[HSE06, on r²SCAN's cells] Ca₃LaSbTe₃ (space group Pmma): rate of change of the HSE06 band gap with pressure = -68.3 meV per GPa, band-gap deformation potential ∂E_g/∂ln V calculated with HSE06 = 2.95 eV
[HSE06, on r²SCAN's cells] InPaF₆ (space group Cmme): rate of change of the HSE06 band gap with pressure = -210.4 meV per GPa, band-gap deformation potential ∂E_g/∂ln V calculated with HSE06 = 4.63 eV
[HSE06, on r²SCAN's cells] CdP₄ (space group P2₁/c): rate of change of the HSE06 band gap with pressure = -70.3 meV per GPa
[HSE06, on r²SCAN+rVV10's cells] K3Na2Se4I (space group P63/mmc): rate of change of the HSE06 band gap with pressure = 0.9 meV per GPa